Simulation summary

| compound | symmetry | system | method | remark | result |
|---|---|---|---|---|---|
| HfReS2Se2 | - | sheet | DFT (PBEsol) | - | near-Fermi-level density of states (DOS, window half-width ≈ 0.2 eV) 0.283 states/eV per atom |
| PbGe4 | I-4m2 | - | r2SCAN meta-GGA | doubtful | near-Fermi-level density of states (DOS, window half-width ≈ 0.2 eV) 0.075 states/eV per atom |
| Sb | Pm-3m | - | r²SCAN+D4 | doubtful | near-Fermi-level density of states (DOS, window half-width ≈ 0.2 eV) 0.447 states/eV per atom |
| IrNiSi4 | R-3m | pressurized to 2.5 GPa | PW91 | - | near-Fermi-level density of states (DOS, window half-width ≈ 0.2 eV) 0.218 states/eV per atom |
| Pb2Si3C3Sn2 | R3m | - | DFT (PBE) | - | near-Fermi-level density of states (DOS, window half-width ≈ 0.2 eV) 0.220 states/eV per atom |
| zinc-blende FeN | - | +0.8% uniaxial deformation along [110] | r2SCAN meta-GGA | - | near-Fermi-level density of states (DOS, window half-width ≈ 0.2 eV) 0.540 states/eV per atom; average band velocity magnitude at EF 4.132 10⁵ m/s |
| HfN | P63/mmc | biaxially strained by -3% in the (0001) plane | DFT (PBE) | doubtful: the k-mesh, or the interpolation on it, may be too coarse | near-Fermi-level density of states (DOS, window half-width ≈ 0.2 eV) 0.278 states/eV per atom; average band velocity magnitude at EF 5.497 10⁵ m/s |
| Ta2SiSe2 | - | free-standing 2D crystal | DFT (PBE) | - | near-Fermi-level density of states (DOS, window half-width ≈ 0.2 eV) 0.347 states/eV per atom; mean in-plane stiffness (2D Young's modulus) 117.6 N/m |
| Sc2Nb2CN3 | R-3m | - | DFT-LDA | - | near-Fermi-level density of states (DOS, window half-width ≈ 0.2 eV) 0.329 states/eV per atom |
| MoVC2 | Pmma | biaxially strained by +0.5% in the (010) plane | vdW-DF-cx | - | near-Fermi-level density of states (DOS, window half-width ≈ 0.2 eV) 0.613 states/eV per atom |
| SnMoTe4 | P2/m | - | DFT-LDA | - | near-Fermi-level density of states (DOS, window half-width ≈ 0.2 eV) 0.668 states/eV per atom |
| Sc2C | P-3m1 | - | DFT (PBEsol) | - | near-Fermi-level density of states (DOS, window half-width ≈ 0.2 eV) 0.909 states/eV per atom; average band velocity magnitude at EF 2.095 10⁵ m/s |
| SnCuO2 | P4mm | - | rVV10 | doubtful | near-Fermi-level density of states (DOS, window half-width ≈ 0.2 eV) 0.358 states/eV per atom |
| InAlB2N4 | P3m1 | on the lattice of GaAlB2N4 | r²SCAN+rVV10 | - | near-Fermi-level density of states (DOS, window half-width ≈ 0.2 eV) 0.039 states/eV per atom |
| Ti2HfCN2 | Imm2 | +1% uniaxial strain along [100] | LDA (VWN) | - | near-Fermi-level density of states (DOS, window half-width ≈ 0.2 eV) 0.365 states/eV per atom |
| SrTl | Pm-3m | -1.2% biaxial strain in the (001) plane | DFT (PBEsol) | - | near-Fermi-level density of states (DOS, window half-width ≈ 0.2 eV) 0.558 states/eV per atom; average band velocity magnitude at EF 7.738 10⁵ m/s; strain energy per atom 1.815 meV/atom; ⟨σ∥⟩ (tension positive) -0.684 GPa |
| Li2AuAgZn2 | P-6m2 | - | DFT (PBEsol) | - | near-Fermi-level density of states (DOS, window half-width ≈ 0.2 eV) 0.326 states/eV per atom |
| CsCl-type MgPd | - | - | DFT (PBEsol) | - | near-Fermi-level density of states (DOS, window half-width ≈ 0.2 eV) 0.427 states/eV per atom |
| Si4C3Ge | Amm2 | -1% uniaxial deformation along [001] | r2SCAN meta-GGA | - | near-Fermi-level density of states (DOS, window half-width ≈ 0.2 eV) 0.091 states/eV per atom; strain energy per atom 1.041 meV/atom; applied uniaxial stress (σ > 0 for tension) -2.552 GPa |
| PtAl | P-6m2 | - | revPBE | - | near-Fermi-level density of states (DOS, window half-width ≈ 0.2 eV) 0.272 states/eV per atom; average band velocity magnitude at EF 9.112 10⁵ m/s |
| In2GaSbAs2 | P3m1 | - | r²SCAN+D3(BJ) | - | near-Fermi-level density of states (DOS, window half-width ≈ 0.2 eV) 0.054 states/eV per atom |
| Ta2NbSe2Te4 | Cm | -1.5% uniaxial strain along [001] | DFT-LDA | - | near-Fermi-level density of states (DOS, window half-width ≈ 0.2 eV) 0.363 states/eV per atom |
| SnSiGe2 | P2 | - | DFT-LDA | - | near-Fermi-level density of states (DOS, window half-width ≈ 0.2 eV) 0.401 states/eV per atom; average band velocity magnitude at EF 10.46 10⁵ m/s |
| CePtSi2 | Cmcm | - | DFT (PBE) | doubtful | near-Fermi-level density of states (DOS, window half-width ≈ 0.2 eV) 1.448 states/eV per atom |
| PtCo3SiS2 | R-3m | pressurized to 10 GPa | DFT (PBE) | - | near-Fermi-level density of states (DOS, window half-width ≈ 0.2 eV) 0.800 states/eV per atom; spin polarisation in the vicinity of the Fermi level 14.64 %; maximum local spin moment 0.600 Bohr magnetons |
| TiW | Pm-3m | +2.4% uniaxial strain along [111] | PW91 | - | near-Fermi-level density of states (DOS, window half-width ≈ 0.2 eV) 1.707 states/eV per atom; average band velocity magnitude at EF 4.335 10⁵ m/s |
| Nb2CN | P4/mmm | +4.5% shear deformation between [001] and [110] | DFT (PBE) | doubtful: the differences between the cells may be largely numerical noise or rounding | near-Fermi-level density of states (DOS, window half-width ≈ 0.2 eV) 0.455 states/eV per atom |
| IrMoO5 | Amm2 | under biaxial strain of +4.5% in the (001) plane, other dimensions fixed | DFT (PBE) | - | near-Fermi-level density of states (DOS, window half-width ≈ 0.2 eV) 0.371 states/eV per atom; ⟨σ∥⟩ (tension positive) 18.80 GPa |
| Fe6GaAs | P-6m2 | spins alternating (0001) planes | DFT (PBEsol) | - | near-Fermi-level density of states (DOS, window half-width ≈ 0.2 eV) 1.080 states/eV per atom; maximum local spin moment 1.935 Bohr magnetons |
| AlP | P63/mmc | optimized at 2 GPa from an initial P63/mmc cell | rev-vdW-DF2 | doubtful | near-Fermi-level density of states (DOS, window half-width ≈ 0.2 eV) 0.071 states/eV per atom |
| AgGaSeTe | Cm | -1.6% uniaxial strain along [001] | DFT (PBEsol) | - | near-Fermi-level density of states (DOS, window half-width ≈ 0.2 eV) 0.424 states/eV per atom; average band velocity magnitude at EF 6.818 10⁵ m/s; strain energy per atom 0.838 meV/atom; applied uniaxial stress (σ > 0 for tension) -0.575 GPa |
| CsCl-type LaHg | Pm-3m | - | AM05 | - | near-Fermi-level density of states (DOS, window half-width ≈ 0.2 eV) 1.461 states/eV per atom; average band velocity magnitude at EF 3.076 10⁵ m/s |